Calculated properties

manganese carbide (Mn$_3$C$_4$) (Immm), fixed Mn$_3$B$_4$ cell by DFT (r2SCAN) -> magnetization M 0.85 μB per atom
cobalt silicide (Co$_2$Si) (P$\bar{6}$2m) by DFT (LDA) -> magnetization M 0.41 μB per atom
Co-In compound CoIn (Pm$\bar{3}$m) by r2SCAN-L -> magnetization M 0.31 μB per atom
KGeVCl$_6$ (C2), moments aligned ↑↑↓↓ by DFT-PBEsol -> magnetization M 0.00 μB per atom
Co3Pd (P-6m2), spins ferromagnetic by MS0 -> magnetization M 1.42 μB per atom
AgNi2VS4 (P-42m) by DFT (r2SCAN) -> magnetization M 0.25 μB per atom
V-Cu-Ni compound V$_2$Cu$_3$Ni$_3$ (Pmmm), +1.2% uniaxial deformation along [010] by TASK -> magnetization M 0.66 μB per atom
RbCrVCl6 (P-31c) by r2SCANh -> magnetization M 0.67 μB per atom
Ba2SrRhSe6 (Fm-3m) by TM -> magnetization M 0.16 μB per atom
barium cobalt oxide (Ba$_3$Co$_2$O$_6$) (I4/mmm) by PBE+U -> magnetization M 0.00 μB per atom
Fe-Pt-Pd compound Fe$_4$PtPd (F$\bar{4}$3m), -1% uniaxial deformation along [001] by BEEF-vdW -> magnetization M 1.70 μB per atom
OsCuC5N6O (I4mm) by DFT-PBEsol -> magnetization M 0.07 μB per atom
VHf$_3$S$_7$Se (P3m1) by HSE12s -> magnetization M 0.08 μB per atom
Mn-Zn-Ga compound Mn$_2$ZnGa (I4/mmm) by HISS -> magnetization M 0.00 μB per atom
Sc-Ir-Co compound Sc$_6$IrCo$_5$ (Cmmm), +4.5% uniaxial deformation along [001] by DFT (r2SCAN) -> magnetization M 0.12 μB per atom
VIn4 (Im-3m) by DFT (r2SCAN) -> magnetization M 0.20 μB per atom
iron nickel chloride (FeNiCl$_6$) (P$\bar{3}$1m) by r2SCAN+rVV10 -> magnetization M 0.75 μB per atom
radium chromium sulfide (RaCrS$_2$) (P4/nmm), (001) in-plane biaxial strain of +4.5% by DFT-PBEsol -> magnetization M 1.00 μB per atom
Mn-Co-Al compound MnCo$_4$Al$_5$ (P4/mmm), +0.75% uniaxial deformation along [100] by DFT-PBEsol -> magnetization M 0.18 μB per atom
titanium vanadium molybdenum oxide (TiVMo$_2$O$_6$) (R3), +2% uniaxial deformation along [0001], cell otherwise fixed by DFT (r2SCAN) (remark: doubtful: a control may not isolate what it is meant to, or may not be quite as described) -> magnetization M 0.10 μB per atom
Ru-Ag compound RuAg$_7$ (I4/mmm) by vdW-DF2 -> magnetization M 0.00 μB per atom
calcium nickel oxide (CaNiO$_2$) (Pmmn), 2 GPa by HSEsol -> magnetization M 0.50 μB per atom
manganese iron germanide (MnFeGe) (Pmmn), (001) in-plane biaxial strain of +0.8% by hybrid DFT (HSE06) -> magnetization M 1.97 μB per atom
lead ruthenium tantalum oxide (Pb$_2$RuTaO$_6$) (P4/mmm), 5 GPa by DFT (LDA) (remark: doubtful: the smearing may have much effect on the result) -> magnetization M 0.00 μB per atom